First-principles data

According to DFT (PBE), MoP2 in #12 has an atomic volume of 14.7 A^3/atom.